Calculated properties

Formula	Symmetry	Case	Method	Remark	Result
α-cristobalite SiO2(101) with 4.9 Q³ silanols/nm²	-	C atom (in C10H24N3O3W; bonded to 3 H and N) of the adsorbed product of the step O-W(NtBu)2(NMe2)* + O3 → O-W(NtBu)2(NMeCH2-OOOH)* (earlier: W(NtBu)2(NMe2)2 binds at O-H and loses NMe2 as HNMe2), θ = 0.61 nm⁻²	r2SCAN ΔSCF on r2SCAN+rVV10 geometries	its lab check passed, but had no case like this; the product may have lower forms	BE(C 1s) relative to E_vac of the surface prior to adsorption (single-line experimental calibration) 291.25 eV
a-In-Ga-O (cation ratio In:Ga = 1:5)	-	Ga atom (bonded to 4 O at 1.81 to 1.88 Å), quenched, defect-free, sample ID 4	HSE06 on r2SCAN geometries	such values missed their lab check; a learned potential made the glass	⁷¹Ga quadrupole coupling C_Q (eQV_zz/h) 23.4 MHz
interstitial H near the polar-face SiO2/4H-SiC interfaces, model 3	-	0.1 Å into the amorphous SiO2 from interface 2, the C face, (000-1), of 4H-SiC against SiO2, bonded to 1 C at charge +1, bonded to 1 Si at charge -1	DFT-r2SCAN	one site in one model; a metastable level in HSE06; its depth differs with its charge; the same calculation in HSE06 missed its lab check	defect level (0/-1) above E_V of 4H-SiC 1.09 eV
MFM capacitor at V = 0 (film: Pca21 HfO2 (001), both electrodes: W (110))	-	8 cation planes thick, bcc W strained to fit the film, abrupt single-domain model, polarization counted from cubic fluorite, with 1 O removed for each outermost cation at its top interface, polarized toward the top interface	LDA on r2SCAN+rVV10 geometries	the same calculation in HSE06 missed its lab check	E_C − E_F at the interface that the polarisation points away from 1.31 eV; φ_Bn at the interface where P points from the film into the electrode 0.53 eV; hole barrier Φ_h at the interface with negative bound polarization charge 2.94 eV; p-type SBH (polarization into the interface) 3.72 eV
wurtzite GaN	P63mc	Be on Ga's site next to Mn on Ga's site, charge -1, spin 2, about Cs symmetry, nucleus: Ga with 4 N at 1.92 to 1.96 Å, 3.23 Å from the atom with the most spin, mean of 2 alike	DFT-HSE06	-	nuclear quadrupole coupling constant (NQCC) of gallium-69 -5.93 MHz; EFG asymmetry parameter η 0.60; Voronoi spin population of the atom 0.008 electrons; s-orbital spin population in the atom's PAW sphere 0.002 electrons; PAW-sphere p spin population of the atom 0.003 electrons; N_d↑ − N_d↓ in the atom's PAW sphere 0.002 electrons
hydroxylated monoclinic HfO2(-111), with 2.3 terminal OH and 2.3 bridging OH per nm²	-	band of the bend of OH bonded to Hf and Ru (the higher in wavenumber of 2 such; one mode per cell) at the reacting site after the step O-H* + Ru(EtCp)(dmpd) → O-Ru(EtCp)* + Hdmpd (dmpd = 2,4-dimethylpentadienyl), 1.3 nm² cell	r2SCAN+rVV10	such values missed their lab check in r2SCAN+rVV10; the product may have lower forms	harmonic wavenumber 807 cm^-1
beta-gallium oxide	-	beryllium-on-gallium substitution paired with a chlorine-on-oxygen substitution (Be_Ga–Cl_O), charge +1, spin 1/2, on the Ga site with 4 O at a mean 1.84 Å and the O site with 3 Ga at a mean 1.91 Å, about C1 symmetry, nucleus: Ga with 4 O at 1.81 to 1.89 Å, 3.16 Å from the atom with the most spin	r2SCAN on HSE06 geometries	the isotropic part lacks core polarization; in a test radical the isotropic part was over 25% off the all-electron value	⁶⁹Ga isotropic hyperfine coupling -39.4 MHz; dipolar hyperfine coupling T(⁶⁹Ga) (A∥ = A_iso + 2T) 0.82 MHz
cubic GaSb (gallium antimonide)	No. 216	lattice Sb atom given an initial recoil energy, 4 Ga nearest neighbours, 144-atom supercell at 0 K, initial velocity ~3° from [110] and 33° from the vector to one of those neighbours, aimed to pass 0.2 Å from the Sb atom 4.3 Å ahead	r2SCAN molecular dynamics	not checked against measurements; from the kinematics of one head-on collision with a free atom	E_min of Xe ions to transfer E_d (any surviving defect) 15.0 eV; minimum incident electron energy to transfer the threshold displacement energy (any surviving defect) 543 keV
silicon (100) surface in the 2×1 reconstruction with one hydrogen atom at each end of every dimer	-	etch step F2(g) → F (on the site's neighbour Si) + F (on the site's neighbour Si), with the surface's Si-Si and As-Si parted (the first reaction of F2 near the Si-Si back bond of (*Si)2(*SiH)SiH; doped with As; As in place of a subsurface Si, two bonds from the site), 1.18 nm² supercell	HSE06-D3(BJ)//r2SCAN+rVV10	a state is metallic, and so sensitive to the k-mesh; its electronic state is in doubt; its k-points omit Γ, so the gap may be too wide	calculated band gap of the thin slab before the reaction step, including surface states 0.00 eV
gaseous Hf(NMe2)3(NSi2H6)	-	name: tris(dimethylamido)(disilylamido)hafnium	binary-encounter-Bethe (BEB) theory on Hartree-Fock orbitals with an ωB97M-V threshold	not checked against measurements	k_ion (Maxwellian electrons, k_BT = 2 eV) 1e-15 m³/s; k_ion (Maxwellian electrons, k_BT = 3 eV) 7.5e-15 m³/s; k_ion (Maxwellian electrons, k_BT = 5 eV) 4.7e-14 m³/s; k_ion (Maxwellian electrons, k_BT = 10 eV) 2.5e-13 m³/s
cubic Al4AsSb3	No. 215	chlorine interstitial defect (Cl_i), ordered compound, μ_i set to the pure elements	r2SCAN+rVV10 with HSE06 band edges	a lower state may be missing; not checked against measurements	formation energy with the Fermi level at midgap 0.32 eV; thermodynamically stable charge state at E_F = E_VBM + E_g/2 -1 e
Zr on Cu's site in amorphous Cu50Ta50	-	mean over sites	DFT-r2SCAN	this method missed its lab check; a learned potential made the glass; only 1 site gave a value; sites were chosen for an easy hop of the host's atom	vacancy-hop activation energy relative to Cu self-diffusion (migration barrier difference minus binding energy) -0.59 eV
single Bi atom adsorbed on graphene	-	-	rev-vdW-DF2	the same calculation in r2SCAN+rVV10 missed its lab check on barriers; a barrier under about 0.01 eV isn't resolved; the search for paths was incomplete	hopping barrier along the easiest diffusion direction 0.002 eV
amorphous 2:1:1 indium-gallium-zinc oxide	-	O atom (bonded to 2 In and 2 Zn at 1.93 to 2.20 Å), quenched, defect-free, sample ID 8	DFT-r2SCAN	such values missed their lab check; a learned potential made the glass; the sign means little, as η is near 1	NQCC C_Q for ¹⁷O -0.63 MHz; EFG asymmetry parameter η 0.91
zinc-blende cadmium sulfide	No. 216	palladium interstitial defect (Pd_i)	r2SCAN with HSE06 band edges	a lower state may be missing; less sure for a partly filled d or f shell; a charge may not be stable	charge-state transition level (1+/2+) referenced to the VBM 0.20 eV; charge-state transition level (1+/2+) under the CBM 1.90 eV
cubic Ni3Si (trinickel silicide)	No. 221	Ar bound to the Ni vacancy, Ar in a 11Ni+1Si shell, one Si atom on an Ni site, vacancy-formation cost included, Ar gas and elemental Ni as reservoirs	DFT-r2SCAN	not checked against measurements	solution energy without ZPE correction 8.74 eV; E_sol (with ZPE) 8.78 eV
the gas-phase ligand exchange ReF6 + AlI3 → ReF5I + AlFI2	-	-	CCSD(T)//ωB97X-D3(BJ)	not checked against measurements; strong spin-orbit coupling is left out	enthalpy change from reactants to products at 298 K -37.8 kJ mol⁻¹
lone H ad-atom on Ir(110)	-	-	DFT-PBEsol	not checked against measurements	E_ad, free-atom reference (negative for exothermic adsorption) -3.004 eV
Co(CH2CHCH2)(CO)3/CoSi(100) adsorption system (Co/Si-terminated, precovered with 14.1 Si atoms nm⁻²)	-	1.56 nm² surface supercell	optB88-vdW//rev-vdW-DF2	the same calculation in rev-vdW-DF2 missed its lab check on clean surfaces; the surface itself rearranges; an adsorbed state may be short-lived	change in adsorption energy relative to the clean surface (positive = weaker binding) 0.94 eV
(001)-oriented SrRuO3/P4mm-PbTiO3/SrRuO3 heterostructure with RuO2-terminated electrodes under short-circuit boundary conditions	-	N = 17 cation planes, PbO-ended film, epitaxially strained cubic perovskite SrRuO3 electrodes, abrupt interfaces, one polar domain, 100% Ca on the outermost cation sites at the top interface, P up (toward the top interface)	RPBE on r2SCAN+rVV10 geometries	the same calculation in HSE06 missed its lab check; sensitive to spin; a band edge is near the Fermi level in r2SCAN+rVV10, so carriers may spill into the film	E_C − E_F at the interface that the polarisation points away from 1.06 eV; φ_Bn at the interface where P points from the film into the electrode -0.10 eV; hole barrier Φ_h at the interface with negative bound polarization charge 0.64 eV; p-type SBH (polarization into the interface) 1.80 eV
excess W atom dissolved in fluorosilicate glass (SiOF) at 7% F	-	q = +2, midgap Fermi level, mean over the most stable site in each supercell	DFT-r2SCAN	not checked against measurements; the glass is a bond-switching model	solution energy relative to bulk W 7.17 eV; solution energy relative to an isolated W atom -0.76 eV
BiSbTe3	P2/m	Ni on Bi's site, an ordered alloy	r2SCAN+rVV10	-	unpaired-spin count for q = -1 2; unpaired-spin count for q = -3 0.0; local magnetic moment on the Ni atom in charge state -1, within its PAW sphere 1.22 Bohr magnetons
antipolar orthorhombic (Pbca) HfO2 with Sc on 12.5% of the cation sites and compensating vacancies on 3.12% of the O sites	-	clamped to the polar phase's (111) plane at -2% biaxial strain, in its own lowest orientation, one quasi-random Hf28Sc4O62 cell	r2SCAN+rVV10	not checked against measurements	energy difference from the polar Pca2_1 film, E − E_film(Pca2_1) -16.5 meV per formula unit
the aqueous cleavage of the Si-O bond of SiF3-OSi(OH)3 (a cluster model of SiO2) by HF2⁻	-	2 further explicit waters, etchant at 1 mol/L, associative path	PBE0-D3(BJ)/SMD//B3LYP-D4	this method missed its lab check; the vibrations don't confirm a saddle	ΔG‡(TS1) vs. separated reactants (Si–F formation, 25 °C) 9.3 kJ mol⁻¹
pristine (110) surface of rutile SnO2	-	ordered monolayer of the carboxylic acid C12H25NO2 (R-COOH → RCOO* + H*, R = 11-aminoundecyl, H* on a surface anion), 4.66 molecules/nm², 2 per cell	r2SCAN+rVV10 on rev-vdW-DF2 geometries	not checked against measurements; sensitive to the slab's thickness; not every molecule is bonded to the surface; protons moved, so the layer isn't quite the equation's product	energy change per molecule on reaction of the gas with the uncoated surface (negative if energy is released) -3.04 eV
amorphous InGaZnO4 quenched at 3 K/ps	-	Zn atom (bonded to 4 O at 1.92 to 2.04 Å), quenched, defect-free, sample ID 6	HSE06 on r2SCAN geometries	such values missed their lab check; a learned potential made the glass	⁶⁷Zn quadrupolar coupling constant C_Q 17.3 MHz
wurtzite aluminum nitride	-	germanium-on-aluminum substitution paired with an aluminum vacancy (Ge_Al–V_Al), charge 0, spin 1, about C1 symmetry, nucleus: Al with 4 N at 1.87 to 1.90 Å, 3.17 Å from the atom with the most spin	DD-PBE0 on HSE06 geometries	the isotropic part lacks core polarization	²⁷Al Fermi contact coupling A_iso -13.9 MHz; ²⁷Al anisotropic hyperfine constant b (A∥ = a + 2b) 0.48 MHz
metal-ferroelectric-metal stack of (001)-oriented P4mm PbTiO3 and Ir(001) electrodes at zero bias	-	16 cation planes thick, ending in TiO2 below and PbO above, fcc Ir strained to fit the film, abrupt single-domain model, at the top electrode	TASK on r2SCAN+rVV10 geometries	the same calculation in r2SCAN+rVV10 missed its lab check; carriers spilled into the film in r2SCAN+rVV10, so barriers and fields reflect a pinned band edge, not the interface; includes any change in the interface's bonding	change in the interfacial barrier E_C − E_F on ferroelectric switching (P away from minus toward the electrode) -0.27 eV
amorphous 3:2:1 indium-gallium-zinc oxide	-	Ga atom (bonded to 4 O; to 5 O without the defect; 2.39 Å from the defect) at an O vacancy (charge 0; the missing O was bonded to 3 In and 1 Ga; nearest metals In at 1.9 Å, In at 2.1 Å, In at 2.4 Å, Ga at 2.4 Å and Ga at 3.7 Å)	DFT-r2SCAN	not checked against measurements; a learned potential made the glass; it may ionize in a larger cell; with the core hole its sign may differ	Ga 1s BE shift (initial state only) vs. mean Ga BE of the defect-free film 0.00 eV; initial-state ΔBE(Ga 1s) vs. the same atom without the defect 0.02 eV
Hf2Si2O5N2 in non-crystalline form	-	one He atom, deepest energy well in a single cell, centered 2.75 Å from the closest atom of the undisturbed matrix, with a closest contact of 2.76 Å between He and O	r2SCAN on r2SCAN+rVV10 geometries	not checked against measurements; a learned potential made the glass	solution energy (relative to the free gas, negative if bound) 0.03 eV
ZrSiO4	I41/amd	La on Zr's site next to La on Zr's site, charge +2, spin 2, about C2 symmetry, nucleus: O with 1 Si at 1.67 Å and 2 Zr at 2.24 to 2.32 Å, 5.67 Å from the atom with the most spin, mean of 2 alike	DFT-HSE06	the defect's images may have set the spin's place	PAW-sphere p spin population of the atom 0.350 electrons
amorphous In-Zn oxide (In:Zn = 1:1)	-	O atom (bonded to 2 In and 1 Zn; 2.57 Å from the defect) at interstitial H (charge -1; as H on metal; nearest metals Zn at 1.6 Å, In at 1.9 Å, Zn at 2.2 Å, In at 3.2 Å and In at 3.2 Å)	DFT-r2SCAN	such values missed their lab check; a learned potential made the glass; usually not the lowest form at this charge	NQCC C_Q for ¹⁷O 5.21 MHz; EFG asymmetry parameter η 0.10